Computed values

1. HfZrC2 (R-3m): r²SCAN, with independent particles film's extinction coefficient k at 248 nm 1.91, film's refractive index n at 248 nm 2.55
2. Ag₄Cd₄Ga₃AlTe₆Se₆ (P1, no. 1): r²SCAN with the gap of HSE06, with independent particles film's extinction coefficient k at 248 nm 1.64
3. Zn₂SiTe₄ (I-4, no. 82): r²SCAN with the gap of HSE06, with independent particles film's extinction coefficient k at 248 nm 2.33, film's refractive index n at 248 nm 2.75
4. RbInTe2 (I4/mcm): r²SCAN+rVV10 with the gap of HSE06, with independent particles film's extinction coefficient k at 248 nm 1.34, film's refractive index n at 248 nm 2.83
5. ScHfIrPtSb₂ (R3m, no. 160): r²SCAN+rVV10 with the gap of HSE06, with independent particles film's extinction coefficient k at 248 nm 2.12, film's refractive index n at 248 nm 2.91
6. Cu₃Co₂AlO₆ (P6₃/mcm, no. 193): r²SCAN+U with the gap of HSE06, with independent particles film's extinction coefficient k at 248 nm 1.75, film's refractive index n at 248 nm 2.71
7. LuHfIrPtSb2 (R3m): r²SCAN+rVV10 with the gap of HSE06, with independent particles film's extinction coefficient k at 248 nm 2.26, film's refractive index n at 248 nm 2.83
8. Cu₂Pd₃O₈ (C2/m, no. 12): r²SCAN+U with the gap of HSE06, with independent particles film's extinction coefficient k at 248 nm 2.23, film's refractive index n at 248 nm 2.27